DFT results

## a-Ga2O3, reaction Ga-O + NH3 → Ga-NH2 + H-O of one molecule with one Ga-O bond, at one 1.78 Å bond picked for a low transition state, with the attacked Ga bonded to 4 O, and the leaving O to 2 Ga at an angle of 140° to the bond, with the molecule beside it, before it reacts
r2SCAN+rVV10 results
remark: a learned potential made the glass; other bonds change too
distance between the attacked Ga and the leaving O: 1.90 Å
distance between the attacked Ga and the N of the molecule: 1.93 Å
interatomic distance between the reacting molecule's N and the migrating H: 1.02 Å
leaving O–transferred H separation: 3.40 Å